First-principles data

formula, space group, method, shear modulus [GPa], E-modulus [GPa]
CrB-type VB, Cmcm, r²SCAN, 247, 577